Calculations on the etch step (*Si)GeH2(OH) + HF(g) → *SiH + GeH2F(OH)(g) (HF breaking the last Ge-Si back bond) on Si(111), with one H on each top Si atom (1.15 nm² cell) with rev-vdW-DF2//r²SCAN+rVV10 (remark: r2SCAN+rVV10 missed its lab check on barriers) yield an activation barrier (from the adsorbed state) of 1.89 eV, a transition-state energy (relative to the separated reactants) of 1.36 eV and a reverse barrier (from the adsorbed products) of 1.75 eV.
Calculations on the reaction Si-O + NH3 → Si-NH2 + H-O of one molecule with one Si-O bond in amorphous Si36O75H6 cell representing SiO2 with one OH per six silicon atoms (reaction at the bond whose TS lies lowest of those examined) with r²SCAN+rVV10 (remark: barely checked against measurements; the glass is a bond-switching model; probably about 0.2 eV too low, to judge by coupled cluster on molecules) yield an activation barrier (from the molecule's lowest state beside the bond) of 0.78 eV.
Calculations on the reaction SiH4 → SiH3* + H* (opening one of the surface's Si-O bonds) on SiO2 (amorphous, dried, strained exposed Si, 1.4 free OH/nm²) (in-plane cell area 1.45 nm²) with optB88-vdW//r²SCAN+rVV10 (remark: r2SCAN+rVV10 missed its lab check on barriers; one patch of a glass that a learned potential made; the slab has a lower form) yield an activation barrier (from the adsorbed state) of 0.44 eV and a transition-state energy (relative to the separated reactants) of 0.01 eV.
Calculations on the etch step (*Ge)(*GeH)(*Si)SiF + HF(g) → (*Ge)(*Si)SiF2 + *GeH2 (HF breaking the Si-Ge dimer bond) on Si0.5Ge0.5(100)-(2×1), with one H on each dimer atom (at a site where one Si atom starts bonded to F at 1.61, Si at 2.36, Ge at 2.39, Ge at 2.45 Å, 1.22 nm² cell) with HSE06-D3(BJ)//r²SCAN+rVV10 (remark: r2SCAN+rVV10 missed its lab check on barriers; one random arrangement of the alloy) yield an activation barrier (from the adsorbed state) of 1.47 eV, a transition-state energy (relative to the separated reactants) of 1.14 eV and a reverse barrier of 2.48 eV.
With r²SCAN+rVV10, we obtain for the reaction Ge-H* + Hf(NEtMe)4 → Ge-Hf(NEtMe)3* + HNEtMe (ligand exchange on a hydrogen-ended surface) on Ge(100)-(2×1), with one H on each dimer atom (1.28 nm² cell) (remark: not checked against measurements; a lower path may exist) an activation barrier (from the adsorbed state) of 0.30 eV, a transition-state energy (relative to the separated reactants) of -0.53 eV, a reverse barrier (from the adsorbed products) of 0.44 eV and an overall barrier (largest rise from any state to a later one, desorption included) of 0.41 eV.
With RPBE//r²SCAN+rVV10, we obtain for the reaction NH3 → NH2* + H* on clean Ru(0001) surface (in-plane cell area 1.01 nm²) (remark: r2SCAN+rVV10 missed its lab check on barriers) an activation barrier (from the adsorbed state) of 1.35 eV and a transition-state energy (relative to the separated reactants) of 0.72 eV.
With HSE06-D3(BJ)//r²SCAN+rVV10 with a CCSD(T) cluster correction, we obtain for the etch step (*N)2SiF2 + HF(g) + H2O(g) → (*N)SiF3 + *NH + H2O(g) (HF breaking the Si-N back bond, with H2O as the proton's relay; once the site has reacted with 1 HF) on amorphous Si3N4 surface terminated with 4.3 NH2 and 4.3 NH per nm² (at the Si atom initially bonded to two F (1.59, 1.61 Å) and two N (1.73, 1.75 Å), 1.73 Å bond cleaved, 1.16 nm² surface cell) (remark: r2SCAN+rVV10 missed its lab check on barriers; its edge-sharing tetrahedra may be unusually reactive; one patch of a glass that a learned potential made; one site of one small amorphous model; the surface is metastable, as it has a lower form) an activation barrier (from the adsorbed state) of 1.48 eV, a transition-state energy (relative to the separated reactants) of 0.52 eV and a reverse barrier (from the adsorbed products) of 1.16 eV.
With rev-vdW-DF2//r²SCAN+rVV10, we obtain for the reaction Et* → CH2=CH2* + H* (ligand's decomposition on a metal; following C2H6 → Et* + H) on Cu(111) clean surface (in-plane supercell area 0.88 nm²) an activation barrier of 0.75 eV and a reverse barrier of 0.43 eV.
Calculations on the reaction O-H* + butanal → O-(butanal·H)* on amorphous Al2O3 with 7.2 OH/nm² (in-plane cell area 1.11 nm²) with optB88-vdW//r²SCAN+rVV10 (remark: r2SCAN+rVV10 missed its lab check on barriers; includes a surface proton's move; one patch of a glass that a learned potential made; other bonds change too; the slab has a lower form) yield an activation barrier (from the adsorbed state) of 1.05 eV.
Calculations on the etch step CH3Cl(g) → CH3 (on 1 O) + Cl (on 2 Zn) (CH3Cl breaking its C-Cl bond) on bare amorphous InGaZnO4 (1.16 nm² cell) with HSE06-D3(BJ)//r²SCAN+rVV10 (remark: not checked against measurements; one patch of a glass that a learned potential made) yield an activation barrier (from the adsorbed state) of 0.69 eV, a transition-state energy (relative to the separated reactants) of -0.29 eV and a reverse barrier of 2.09 eV.
Calculations on the reaction As (adatom) + Sb (top layer) → As (top layer) + Sb (adatom) (an adatom's exchange into the top layer) on clean GaSb (110) (in-plane supercell area 1.58 nm²) with HSE06-D3(BJ)//r²SCAN+rVV10 (remark: not checked against measurements; a lower path may exist) yield an activation barrier of 0.72 eV, a reverse barrier of 0.80 eV and an overall barrier (largest rise from any state to a later one) of 0.72 eV.
Calculations on the reaction Sn (second layer) + Si (top layer) → Sn (top layer) + Si (second layer) (direct exchange between the top two layers; the two bonded atoms swap places directly, with no adatom or vacancy to help) on clean Si(001)-2×1, strained by −1.5% in its plane (2.29 nm² cell) with HSE06-D3(BJ)//r²SCAN+rVV10 (remark: not checked against measurements; a bare dimer is flat rather than buckled in some state; a spin crossing wasn't calculated; a structure isn't fully relaxed; its electronic state is in doubt) yield an activation barrier of 0.99 eV, a reverse barrier (from an intermediate) of 1.42 eV and an overall barrier (largest rise from any state to a later one) of 1.04 eV.